Computed values

HfO2 (amorphous) on MoS2 (monolayer), S vacancy (charge 0; 1.5 Å into the monolayer MoS2 from the interface; nearest its centre are Mo at 2.3 Å, Mo at 2.4 Å and Mo at 2.5 Å) in a stack / PBEsol on HSE06+D3(BJ) geometries (remark: atoms' shifts narrowly missed their lab check; one small model of the interface) / defect-induced initial-state Mo 3d CLS of a single atom at 2.3 Å from the centre of the defect -0.04 eV / defect-induced initial-state Mo 3d CLS of a single atom at 2.4 Å from the centre of the defect -0.06 eV / defect-induced initial-state Mo 3d CLS of a single atom at 2.5 Å from the centre of the defect -0.06 eV / defect-induced initial-state S 2p binding-energy shift averaged over 2 atoms 3.0 Å from the defect center 0.01 eV / defect-induced initial-state S 2p binding-energy shift averaged over 2 atoms 3.1 Å from the defect center -0.01 eV / initial-state contribution to the defect-induced S 2p binding-energy shift ΔE_B of an individual atom 3.2 Å from the defect center (algebraically lower of 2 distinct shifts at that distance) -0.13 eV